Calculations on Sc substituting for Zr in AgFeZr2F11 (C2/m) (1 in 4) with r²SCAN (remark: doubtful) yield a substitution energy E_sub of -0.17 eV.

Calculations on a tetragonal SrRuPF(100) slab (#129) (8.0 Å thick) with r²SCAN yield an electronic density of states near the Fermi level (within about 0.2 eV) of 0.302 states/eV per atom.

With r²SCAN, we obtain for Al substituting for Si in ε-FeSi-type nickel monosilicide (on 1 of 16 sublattice sites) a lattice parameter along the a axis of 4.468 Å, a mean dopant-site bond length (CN = 7) of 2.455 Å and a volumetric strain based on volume per atom of 0.214 %.

Calculations on a tetragonal HfPtPd₂(100) slab (#139) (9.9 Å thick) with HSE06 yield an electronic density of states near the Fermi level (within about 0.2 eV) of 0.248 states/eV per atom.

With HSE06, we obtain for neutral Li at an interstitial site in triclinic Si₇C₄Ge₃ (#1) (28-atom cell, chemical potentials of the pure elements) (remark: doubtful: it includes the strain energy of another functional's geometry) a ΔEf of 1.01 eV.

With LDA, we obtain for tetragonal Y₅Cu₄Ga (#123) an electronic density of states near the Fermi level (within about 0.4 eV) of 0.780 states/eV per atom.

With GGA-PBEsol, we obtain for a tetragonal Cs₂MgBr₄(100) slab (#139) (5.4 Å thick) a VBM depth below vacuum of 5.62 eV.

With r2SCAN+rVV10, we obtain for orthorhombic SrScCuTe₃ (#63) a calculated minimum direct band gap of 0.730 eV.